Simulation summary

1. clean (111) facet of Cu, inhibitor layer of HCOOH (bound by HCOOH → CHO2* + ½ H2), cell footprint 1.48 nm²: r2SCAN+rVV10 (remark: this method missed its lab check on layers' densities and losses) differential reaction energy per molecule between coverages of 4.7 and 5.4 nm⁻² -0.86 eV, differential reaction energy per molecule between coverages of 5.4 and 6.1 nm⁻² -0.83 eV, differential reaction energy per molecule between coverages of 6.1 and 6.7 nm⁻² -0.60 eV, differential reaction energy per molecule between coverages of 6.7 and 7.4 nm⁻² -0.13 eV